Calculated properties

hydroxylated anatase TiO2(001) surface (4.7 terminal OH/nm²), Ti atom (in C4H11O3Ti; bonded to 3 O, and to 2 O of the surface) of the adsorbed product of the step O-Ti(OEt)3* + H2O → O-Ti(OH)(OEt)2* + EtOH (earlier: Ti(OEt)4 monomer binds at O-H and loses OEt as EtOH), coverage 0.78 per nm² by r2SCAN ΔSCF on r2SCAN+rVV10 geometries (remark: its lab check passed, but had no case like this; the real surface's full reconstruction is left out; its calibration, in a metal, may not carry over; the product may have lower forms; less sure for a transition metal in a compound) => binding energy E_b of the titanium 2p3/2 level with respect to the vacuum level of the surface without adsorbates (calibrated to one measured line) 462.83 eV
AlH(CH3) adsorbed on the Cl-precovered (5.9 nm⁻²), Al/Rh-terminated RhAl(110) surface, 1.01 nm² cell by rev-vdW-DF2 (remark: this method missed its lab check on clean surfaces) => formation energy from bulk Al and gaseous CH4 -1.38 eV
acid hydrolysis of the Si–C bond in Si(OH)3-CH2Si(OH)3 (a cluster model of SiC or SiCO) by H3O⁺ in aqueous solution, 3 further explicit waters, etchant at 1 mol/L, an alternative to the lowest path found, direct path with no adduct by ωB97M-V/SMD//B3LYP-D4 (remark: this method missed its lab check; probably too high, as the hydronium must stay beside the bond) => ΔG‡(25 °C, largest rise from reactants or any earlier minimum) 164.2 kJ/mol
a bilayer of BiTeBr (Br-Bi-Te from the bottom) on BiTeBr (Te-Bi-Br from the bottom) sliding from AbC AcB to AbC BaC stacking, sites lettered from the bottom, anions in capitals by HSE06-D3(BJ) on r2SCAN+rVV10 geometries (remark: not checked against measurements) => change in the potential step ΔV = V(vacuum above) − V(vacuum below) 33.0 mV, reversible 2D polarisation P_⊥ (half the absolute change in perpendicular dipole moment per unit area) 0.146 pC/m
loss of a C atom from CHCHCCHC* to the Al-terminated NiAl(100) surface, leaving CHCHCCH* + C* by r2SCAN+rVV10//rev-vdW-DF2 (remark: not checked against measurements) => ΔE of reaction with adsorbates at infinite separation -0.48 eV
Cu (copper) [Fm-3m, No. 225], ordered alloy formed by replacing 1 out of every 16 Cu atoms with Au, neutral Cu15Au cell of symmetry Im-3m, in tension along [110], other stresses relaxed by r2SCAN meta-GGA => volume strain ε_V in tension at ε = 10% 1.4 %
zinc-blende Si0.5Ge0.5, interstitial Mn, an ordered alloy, charge +2, spin 5/2, about Td symmetry by HSE06 hybrid DFT => net spin magnetization summed over all Ge sites 0.40 electrons, net spin magnetization summed over all Mn sites 4.27 electrons, net spin magnetization summed over all Si sites 0.33 electrons
In2O3 in the amorphous state, O atom (neighbours In at 2.13 Å (which has 5 O), In at 2.15 Å (6 O), In at 2.25 Å (5 O), In at 2.35 Å (6 O); 2.44 Å from the defect) at an O vacancy holding one H (charge +1; as H on metal; the missing O was bonded to 4 In; nearest metals In at 2.3 Å, In at 2.4 Å, In at 2.5 Å, In at 2.6 Å and In at 3.5 Å) by LAK ΔSCF on r2SCAN geometries (remark: not checked against measurements; a learned potential made the glass; without the cell's charged background, about 0.2 eV higher per unit of positive charge) => O 1s core-level shift (CLS) from the mean O binding energy in the pristine film -0.17 eV
(Zn, Ti) co-doped layered hexagonal AlN with 8.33% Zn and 8.33% Ti on the cation sites, layers held flat, clamped to the wurtzite phase's (0001) plane at -1% biaxial strain, one quasi-random Al40Zn4Ti4N48 cell by DFT (PBEsol) (remark: the same calculation in HSE06 missed its lab check) => theoretical E_gap (counting any defect levels) 1.17 eV
hydroxylated monoclinic HfO2(-111), with 2.3 terminal OH and 2.3 bridging OH per nm², surface O atom (bonded to Hf, and to Si of the adsorbate; accepting an H bond from O; 0.1 Å above the adsorbate-free surface's top heavy atom) beside reacted SiMe2Cl2 (split into C2H6ClSi (on Hf and O) and Cl (on Hf)), coverage 0.76 per nm² by r2SCAN+rVV10 (remark: other products may be lower) => r(O-Hf) 2.05 Å, r(O_surf–Si_ads) 1.61 Å, H···acceptor distance of the hydrogen bond accepted from O 2.10 Å
substitutional O on the site of a threefold N with two Si and one Al neighbours, near the Si3N4/polar Al0.25Ga0.75N interface, 1.1 Å into the amorphous Si3N4 from interface 1, the metal face, (0001), of Al0.25Ga0.75N against Si3N4 by r2SCAN meta-GGA (remark: one site in one model; not checked against measurements) => ΔE_pass vs. O2 and N2 molecules, Fermi level at the Al0.25Ga0.75N midgap (exothermic < 0) -3.29 eV
InGaZnO4 quenched into the amorphous state at 3 K ps⁻¹, Zn atom (bonded to 5 O; to 4 O without the defect; 3.88 Å from the defect) at an O vacancy (charge 0; the missing O was bonded to 1 In, 1 Ga and 1 Zn; nearest metals Zn at 1.5 Å, In at 1.6 Å, Ga at 2.6 Å, Ga at 3.3 Å and In at 3.7 Å) by LAK on r2SCAN geometries (remark: such values missed their lab check; a learned potential made the glass) => nuclear quadrupole coupling constant C_Q of ⁶⁷Zn 9.6 MHz
the second intermediate in the aqueous cleavage of the Si-Si bond of SiH2F-SiH3 (a cluster model of silicon) by water (helped by H3PO4), 3 further explicit waters, etchant at 1 mol/L, associative path; at this point: with the bond broken and a new group on the center by ωB97M-V/SMD//B3LYP-D4 => IAO charge on the central Si atom 1.44 e, net atomic charge of the leaving Si from IAO population analysis -0.20 e, WBI of the newly formed Si–O bond 0.79
Ga-Zn-O in the amorphous phase (Ga:Zn at. ratio 2:1), O atom (neighbours Ga at 1.92 Å (which has 5 O), Ga at 1.94 Å (3 O), Zn at 2.02 Å (4 O), Zn at 2.05 Å (4 O); 2.94 Å from the defect) at an O vacancy holding one H (charge +1; as H on metal; the missing O was bonded to 2 Ga and 2 Zn; nearest metals Ga at 2.2 Å, Zn at 2.4 Å, Ga at 2.4 Å, Zn at 2.6 Å and Ga at 3.5 Å) by LAK ΔSCF on r2SCAN geometries (remark: not checked against measurements; a learned potential made the glass; without the cell's charged background, about 0.2 eV higher per unit of positive charge) => O 1s core-level shift (CLS) from the mean O binding energy in the pristine film -0.02 eV
adsorbed CH3CH2CH2 → adsorbed CH3CH2CH + adsorbed H on θ-CuAl2(101) with Al/Cu termination by rev-vdW-DF2 (remark: this method missed its lab check) => activation energy from the adsorbed reactant 1.28 eV
MgF2 (110), ligand transfer F* + SiHCl(CH3)2 → H* + SiFCl(CH3)2, which hands H to a top Mg atom (originally bonded to 5 F), 1.58 nm² cell by rev-vdW-DF2//r2SCAN+rVV10 (remark: r2SCAN+rVV10 missed its lab check on barriers; a lower path may exist; the barrier may be largely the molecule's release from another site) => barrier height measured from the adsorbed state 1.61 eV, ΔE_TS (relative to the separated reactants) 0.74 eV, activation energy of the reverse reaction, measured from the adsorbed products 0.02 eV